| compound | system | theory | remark | decadic logarithm of the forward rate coefficient in s⁻¹ at 200 °C | decadic logarithm of the forward rate coefficient in s⁻¹ at 300 °C | decadic logarithm of the forward rate coefficient in s⁻¹ at 400 °C | log10 of the reverse reaction rate per site in s⁻¹ at unit coverages and 300 °C |
|---|---|---|---|---|---|---|---|
| reaction Al(Me-amd)I* → Al(Me-amd)* + I* on Al-terminated NiAl(100) | Me-amd: N,N'-dimethylacetamidinate | harmonic transition-state theory on optB88-vdW//rev-vdW-DF2 | the same calculation in rev-vdW-DF2 missed its lab check on barriers | 7.4 | 8.3 | 9.0 | 7.0 |